Calculated properties

When orthorhombic Li₂La₂PdPt₃O₈ (space group Pmm2) is calculated with r2SCAN meta-GGA, the V/N is 12 Å3/atom.
We ran r2SCAN+rVV10 on monoclinic Sr₂Hf₂(O₂)F₁₀ (space group C2/m) and found that its V/N is 13 Å3/atom.
We ran r2SCAN meta-GGA on rhombohedral Sc₃Ti₄N₇ (space group R3) and found that its V/N is 10 Å3/atom.
When tetragonal scandium monocarbide (space group I4̄2d) is calculated with r2SCAN meta-GGA, the V/N is 13 Å3/atom.